First-principles data

- Si₅GeC₆ in P31m: GFN1-xTB (tight binding) energy of mixing ΔE_mix (reference states: GeC and SiC, both in space group P6̄m2) -33.20 meV atom⁻¹